Computed values

α-alumina, Fe on the Al site (FeAl), defect density 1e20 cm-3, +2 charge state, 3 unpaired spins, electron-phonon scattering not included
functional: PBEsol (partly with r2SCAN force constants) + T-matrix and Boltzmann transport
remark: the same calculation in r2SCAN missed its lab check on dopants that give free carriers; the defect's scattering is probably a little low; leaves out scattering by the defect's spin or reorientation
mode-averaged phonon-defect scattering rate at ν = 2 THz: 0.46 ns⁻¹
mode-averaged phonon-defect scattering rate at ν = 3 THz: 2.7 ns⁻¹
mode-averaged phonon-defect scattering rate at ν = 4 THz: 11 ns⁻¹
mode-averaged phonon-defect scattering rate at ν = 6 THz: 130 ns⁻¹
mode-averaged phonon-defect scattering rate at ν = 8 THz: 120 ns⁻¹
mode-averaged phonon-defect scattering rate at ν = 12 THz: 130 ns⁻¹